Q: What does PBEsol give for Y3Pt2Cd4 (C2/m)?
A: The theoretical band gap is 0.00 eV.

Task: estimate the HSEsol result for a B-Ta2O5(001) slab (film 10.7 angstroms in thickness).
Answer: ionization energy 9.56 eV

Task: estimate the PBEsol result for the (10-10) surface of Sn3BiTe4 (R-3m) (4.0 Å film) (remark: doubtful: the cells may differ in a second way, such as a distortion that only some of them made, so their differences needn't come from the stated change).
Answer: surface energy 0.35 J/m²

Task: estimate the LAK result for Hf2CN4 (P-3m1) (remark: doubtful: it includes the strain energy of another functional's geometry).
Answer: formation energy -1.37 eV per atom

Q: What does r2SCAN give for a CoGa2(001) slab (Cmcm) (film 12.1 angstroms in thickness)?
A: The mean distance to the nearest neighbour is 2.391 Å, the distance between the film's outermost nuclei is 10.18 Å and the shortest distance between two atoms is 2.300 Å.

Q: What does HSE06 give for neutral interstitial palladium in SrPdP (P-6m2) (24-atom supercell, referenced to the pure elements) (remark: doubtful: it includes the strain energy of another functional's geometry)?
A: The formation energy is 0.43 eV.

Task: estimate the HSEsol result for the (110) surface of Nb6CP2 (C2/m) (9.5 Å film).
Answer: work function 3.70 eV

Task: estimate the HSE06 result for the (100) surface of MgHgTe2 (Pmn21) (11.5 Å film).
Answer: ionization energy 5.78 eV

Q: What does LDA give for a Pd4Al(001) slab (P213) (film 6.6 angstroms in thickness)?
A: The density of states within about 0.2 eV of the Fermi level is 0.618 states/eV per atom.

Q: What does PBEsol give for a neutral iron vacancy in Sr2FeNiO6 (Fm-3m) (supercell of 40 atoms)?
A: The density of states within about 0.4 eV of the Fermi level is 0.637 states/eV per atom, the spin polarisation near the Fermi level is -40.35 % and the largest spin moment on one atom is 2.410 μB.

Task: estimate the r²SCAN+SOC result for a NbRuP(010) slab (Pnma) (film 3.7 angstroms in thickness) (remark: doubtful: it includes the strain energy of another functional's geometry).
Answer: surface energy 2.44 J/m²

Task: estimate the HSEsol result for Ti23PdIr8 (I-4m2).
Answer: density of states within about 0.4 eV of the Fermi level 0.828 states/eV per atom

Task: estimate the PBEsol result for a WTiO4(110) slab (I41md) (film 9.5 angstroms in thickness).
Answer: work function 4.82 eV

Task: estimate the HSE06+D3 result for Hf2ZrS3Se3 (P31m).
Answer: lattice constant a 6.390 Å, lattice constant c 6.186 Å, density 5.931 g/cm³, mean distance to the nearest neighbour 2.578 Å and mean spacing of the layers 6.186 Å

Q: What does PBEsol give for a neutral Zr vacancy (site 3 of 3) in Zr5C3Sn2 (P-1) (30-atom cell)?
A: The density of states within about 0.4 eV of the Fermi level is 0.338 states/eV per atom.

Task: estimate the r2SCAN result for substitutional cobalt on the manganese site in Rb2MnF5 (P4/mmm) (1-in-4 replacement) (remark: doubtful: the moment doesn't fit the electron count, so bands are partly filled on this k-mesh).
Answer: net spin moment of the cell 0.618 μB and largest spin moment on one atom 3.404 μB